DFT results

We ran PBE on a (110)-oriented tetragonal hafnium tantalum carbide HfTa₂C₃ surface [I4/mmm] (6.7 Å slab) (remark: doubtful: it includes the strain energy of another functional's geometry) and found that its γ_surf is 1.54 J m⁻².
When a (10-10)-oriented rhombohedral intermetallic RhCo surface [R-3m] (6.1 Å slab) is calculated with vdW-DF-C09 (remark: doubtful: it includes the strain energy of another functional's geometry), the γ_surf is 2.96 J m⁻².
We ran PBE on the (010) surface of Ga3InN4 [Cm] (6.6 Å film) and found that its ionization energy is 5.63 eV.
We ran PBE on a neutral N vacancy (next to 4 Al) in In3GaAl2N6 [P3m1] (36-atom cell, from the pure elements) and found that its formation enthalpy is 4.35 eV.